formula & symmetry & system & functional & remark & result \\
\hline
BaPt4B4 & I4/m & - & DFT-r2SCAN & - & density of states within about 0.4 eV of the Fermi level 0.217 states/eV per atom \\
CuTiGe & Pnma & (010) surface, 7.6 Å film & DFT-r2SCAN & - & mean distance to the nearest neighbour 2.443 Å; distance between the film's outermost nuclei 6.052 Å; shortest distance between two atoms 2.298 Å \\
Zr5CaN6 & - & (010) slab, thickness ≈ 15 Å, indexed as {110} in the underlying cubic cell, As substituted for the outermost N & MS-B86bl & - & density of states within about 0.2 eV of the Fermi level 0.362 states/eV per atom \\
RbGeO6I & P312 & neutral Ar interstitial, 27-atom cell, from the pure elements & PBEsol+D3(BJ) & doubtful: it includes the strain energy of another functional's geometry & formation energy 0.79 eV \\
tetragonal GaIrZr4 & P4/mcc & - & optPBE-vdW & - & density of states within about 0.4 eV of the Fermi level 1.233 states/eV per atom \\
rhombohedral GaZn3Nb2 & R-3m & Zr_{Nb}, site fraction 1/8 & DFT-r2SCAN & - & density of states within about 0.4 eV of the Fermi level 0.436 states/eV per atom \\
rhombohedral Au4Y2MgCa & R-3m & Zr_{Ca}, site fraction 1/4 & rev-vdW-DF2 & - & density of states within about 0.4 eV of the Fermi level 0.579 states/eV per atom \\
rhombohedral LuYO3(10-11) surface & R-3 & 9.3-Å-thick slab & r2SCAN+SOC & - & computed band gap 3.30 eV \\
hexagonal Zr5Sb3S & P6_3/mcm & - & DFT-HSE06 & - & density of states within about 0.4 eV of the Fermi level 0.436 states/eV per atom \\
tetragonal Al2FeMn(100) surface & I-4m2 & 3.6-Å-thick slab & DFT-HSE06 & - & net magnetic moment 1.46 μB per atom \\
HfRh3Ge2 & P63/mmc & (10-10) surface, 11.0 Å film & r2SCAN+SOC & - & work function 4.65 eV \\
TiSn3S2Se6 & P3m1 & Sc substituting for Ti, 1 in 4 & r2SCAN+D3(BJ) & - & lattice constant a 3.739 Å; lattice constant c 24.25 Å; mean distance from the doped site to its 6 nearest neighbours 2.679 Å; change in volume per atom 0.175 % \\
tetragonal BeNaP(101) surface & P4/nmm & 13.0-Å-thick slab & DFT-r2SCAN & - & surface energy 0.84 J/m² \\
Ca3Sr4 & - & (110) slab, ~10 Å thick ({110} of the parent cubic lattice) & vdW-DF-cx & - & work function 1.23 eV \\
trigonal In2Ag7Au3 & P3m1 & Au_{i}×, vs. pure elements, 48 atoms/cell & PET-MAD-S 1.6 (machine-learned potential) & doubtful: the cell, or its vacuum, may be too small for this result & formation energy 1.36 eV \\
monoclinic In2Cu9Mg & C2/m & B_{i}×, cell size N_atoms = 36 & BEEF-vdW & - & density of states within about 0.4 eV of the Fermi level 0.338 states/eV per atom \\